Calculated properties

[r²SCAN+rVV10] cluster of 2 manganese atoms on a bare (10-10)-oriented wurtzite ZnO substrate, lowest-energy 2D structure, lying flat: shortest Mn-Mn distance within the cluster = 3.03 Å, shortest distance to a surface O atom = 2.05 Å, net Bader charge on the cluster = 1.80 e, net Hirshfeld spin moment on the cluster = 9.0 μB, adhesion energy against the free cluster frozen in this shape (positive if bound) = 4.96 eV
[r²SCAN+rVV10] Mn_5 cluster on β-Si3N4(10-10) with 4.5 NH2 and 4.5 NH groups per nm², lowest-energy 2D structure, lying flat (remark: the flat form isn't level): shortest Mn-Mn distance within the cluster = 2.50 Å, shortest distance to a surface N atom = 2.19 Å, net Bader charge on the cluster = 0.18 e, net Hirshfeld spin moment on the cluster = 5.0 μB, adhesion energy against the free cluster frozen in this shape (positive if bound) = 2.58 eV
[r²SCAN+rVV10] adsorbed manganese cluster of 2 atoms on clean MgO(100), lowest-energy 2D structure, lying flat: shortest Mn-Mn distance within the cluster = 2.63 Å, shortest distance to a surface O atom = 2.08 Å, net Bader charge on the cluster = -0.03 e, net Hirshfeld spin moment on the cluster = 9.6 μB, adhesion energy against the free cluster frozen in this shape (positive if bound) = 2.03 eV